Compound & Space group & Case & Method & Remark & Result \\
\hline
W$_5$Mo$_3$ & R32 & neutral interstitial nitrogen (N$_{\mathrm{i}}$), 32-atom cell, W-rich & r²SCAN & - & formation enthalpy 0.36 eV \\
Nb2VRu6Zn3 & Immm & - & r²SCAN-L & doubtful: it includes the strain energy of another functional's geometry & enthalpy of mixing ΔH$_{mix}$ from the Fm$\bar{3}$m end members NbRu$_2$Zn and VRu$_2$Zn 2.258 meV atom⁻¹ \\
RuPd5GeSi2 & Amm2 & neutral Ge-on-Pd antisite (site 3 of 3), 36-atom cell, from the pure elements & HSE & doubtful: it includes the strain energy of another functional's geometry & formation enthalpy 0.48 eV \\
SnGe$_4$ & Cm & neutral germanium monovacancy (VGe) (site 3 of 8), 30-atom cell & r²SCAN & - & largest atomic shift in the host crystal 2.146 Å \\
FeRh$_2$S$_4$ & Fd$\bar{3}$m & - & PBEsol+DMFT & - & largest local d moment surviving at long times in the paramagnet 0.918 μ_B; largest instantaneous d-shell magnetic moment 2.031 μ_B; quasiparticle mass enhancement factor m*/m$_b$ 1.612 \\
Sc2SiSe & Cmcm & (010) surface, 10.4 Å film & MS0 & doubtful: it includes the strain energy of another functional's geometry & E$_{surf}$ 0.24 J/m2 \\
V$_2$MoFe & Fm$\bar{3}$m & manganese at the iron position (Mn$_{\mathrm{Fe}}$), 1 in 8 & HSE & - & DOS near E$_F$ (about ±0.4 eV) 0.246 states/eV per atom \\
YInSnBr$_6$ & P312 & (11$\bar{2}$0)-oriented surface, 3.7 Å film & r²SCAN & - & electron affinity (EA) 3.81 eV \\